formula & system & method & remark & result \\
\hline
α-Al$_2$O$_3$(0001) (hydroxylated, bridging OH: 15.3 nm⁻²) & band of the Al-O stretch of OH bonded to two Al (the higher in wavenumber of 2 such; one mode per cell) at the reacting site after the step O-SiMe3* + TiCl4 → O-TiCl3* + SiMe3Cl (earlier: SiMe3(NMe2) binds at O-H and loses NMe2 as HNMe2), 1.4 nm² cell & DFT-PBEsol & not checked against measurements; the product may have lower forms; less sure, as it couples to atoms that were held; rough, from few k-points & integrated IR absorption intensity per cell, summed over both in-plane polarisations 100 km/mol \\
hydroxylated α-cristobalite SiO$_2$(101) (single silanols, 4.9 OH/nm²) & band of the O-H stretch of hydrogen-bonded OH bonded to Hf and Si (one mode per cell) at the reacting site before the step O-HfI3* + NH3 → O-HfI2(NH2)* + HI (earlier: HfI4 binds at O-H and loses I as HI), 1.6 nm² cell & r²SCAN+rVV10 & not checked against measurements & out-of-plane IR intensity per cell 2.0 km/mol \\
OH-covered monoclinic HfO$_2$($\bar{1}$11) (2.3 terminal OH nm⁻², 2.3 bridging OH nm⁻²) & band of the torsion of OH bonded to Hf (mixed with the Hf-O stretch of OH bonded to Hf; one mode per cell) at the reacting site before the step O-H* + InMe3 → O-InMe2* + CH4, 1.3 nm² cell & DFT-PBEsol & not checked against measurements; rough, from few k-points & integrated IR absorption intensity per cell, summed over both in-plane polarisations 45 km/mol \\
(2×1) Ge(001) with Cl termination everywhere else & band of the antisymmetric Si-H stretch of SiH3 bonded to Ge (2 modes per cell) at the reacting site after the step SiH4(g) → SiH3* + H* (at the two atoms of one dimer (bare Ge and bare Ge)), 2.6 nm² cell & DFT-PBEsol & not checked against measurements; the product may have lower forms & out-of-plane IR intensity per cell 0.9 km/mol \\
clean Ru(0001) & band of the C-H stretch of CH bonded to two C and Ru (7 modes per cell) at the reacting site after the step RuCp2 → C10H9Ru* + H* (RuCp2 dissociates at a C-H bond of a ring), 1.0 nm² cell & DFT-PBEsol & not checked against measurements; the product may have lower forms & out-of-plane IR intensity per cell 2.4 km/mol \\
Ir(111), with a quarter layer of O in fcc hollows (2×2) & band of the C-C stretch of CH bonded to two C and Ir (mixed with the bend of CH bonded to two C and Ir; the lower in wavenumber of 2 such; one mode per cell) at the reacting site after the step RuCp2 → Ru(C5H5)* + C5H5*, 1.0 nm² cell & r²SCAN+rVV10 & not checked against measurements; the product may have lower forms & out-of-plane IR intensity per cell 0.2 km/mol \\
amorphous InGaZnO$_4$ slab bearing 6.9 OH per square nanometer of surface & band of the Si-O stretch of O bonded to Ga and Si (mixed with the Ga-O stretch of O bonded to Ga and Si; one mode per cell) at the reacting site before the step O-SiH3* + H2O → O-SiH2(OH)* + H2 (earlier: SiH3(NiPr2) binds at O-H and loses NiPr2 as HNiPr2), 1.2 nm² cell & DFT-PBEsol & not checked against measurements; one small patch, and a learned potential made the glass & out-of-plane IR intensity per cell 31 km/mol \\
clean Mo(110) & band of the antisymmetric deformation of CH3 bonded to Ga (2 modes per cell) at the reacting site after the step GaMe3 → GaMe2* + Me*, 1.1 nm² cell & DFT-PBEsol & not checked against measurements; the product may have lower forms & out-of-plane IR intensity per cell 0.2 km/mol \\
Si$_{0.5}$Ge$_{0.5}$(100) with every dimer's Si capped by OH and its Ge by H, the OH groups on alternate sides of the row & band of the bend of OH bonded to Si (mixed with the Si-O stretch of OH bonded to Si; motion of the slab's own bonds; one mode per cell), 1.2 nm² cell & DFT-PBEsol & not checked against measurements; one random arrangement of the alloy & out-of-plane IR intensity per cell 1.7 km/mol \\
(111) surface of MgO, hydroxylated with 13.1 bridging OH per nm² & band of the antisymmetric Hf-N stretch of N bonded to two C and Hf (mixed with the rock of CH3 bonded to N; one mode per cell) at the reacting site after the step O-H* + Hf(NMe2)4 → O-Hf(NMe2)3* + HNMe2, 0.9 nm² cell & r²SCAN+rVV10 & not checked against measurements; the product may have lower forms & out-of-plane IR intensity per cell 0.2 km/mol \\
bare Si(001)-2×1 & band of the As-H stretch of AsH2 bonded to Si (the lower in wavenumber of 2 such; one mode per cell) at the reacting site after the step AsH3(g) → AsH2* + H* (at the two atoms of one dimer (bare Si and bare Ge)), 2.4 nm² cell & rev-vdW-DF2 & not checked against measurements; the product may have lower forms & out-of-plane IR intensity per cell 0.8 km/mol \\
β-Si3N4(0001) with 6.0 NH2 and 6.0 NH per nm² & band of the antisymmetric C-H stretch of CH2 bonded to two C (mixed with the antisymmetric C-H stretch of CH3 bonded to C; one mode per cell) at the reacting site after the step N-H* + Si(nPr)(OMe)3 → N-Si(nPr)(OMe)2* + MeOH, 1.5 nm² cell & DFT-PBEsol & not checked against measurements; the product may have lower forms & out-of-plane IR intensity per cell 1.0 km/mol \\
bare hexagonal La$_2$O$_3$(0001) & band of the antisymmetric La-O stretch of O bonded to three La and Mo (mixed with the La-O stretch of O bonded to La and Mo; 2 modes per cell) at the reacting site after the step MoO2Cl2 → MoO2Cl* + Cl*, 1.2 nm² cell & DFT-PBEsol & not checked against measurements; the product may have lower forms; less sure, as it couples to atoms that were held; rough, from few k-points & integrated IR absorption intensity per cell, summed over both in-plane polarisations 660 km/mol \\
bare Si$_{0.25}$Ge$_{0.75}$(001)-2×1 & band of the antisymmetric deformation of CH3 bonded to Si (2 modes per cell) at the reacting site after the step SiH3CH3(g) → SiH2CH3* + H* (at the two atoms of one dimer (bare Si and bare Si)), 2.5 nm² cell & DFT-PBEsol & not checked against measurements; the product may have lower forms & out-of-plane IR intensity per cell 4.4 km/mol \\
clean Rh(111) & band of the C-O stretch of CO bonded to Ni and Rh (2 modes per cell) at the reacting site after the step Ni(CO)4 → Ni(CO)3* + CO*, 1.0 nm² cell & r²SCAN+rVV10 & not checked against measurements; the product may have lower forms & out-of-plane IR intensity per cell 92 km/mol \\